{"compound": "tetragonal EuGe3Ir", "space_group": "I4mm", "method": "vdW-DF2", "Eu spin moment [Bohr magnetons]": 6.79}
{"compound": "monoclinic europium oxysulfate (Eu2O2(SO4))", "space_group": "C2/c", "method": "revPBE", "Eu spin moment [Bohr magnetons]": 6.07, "O spin moment [Bohr magnetons]": 0.27}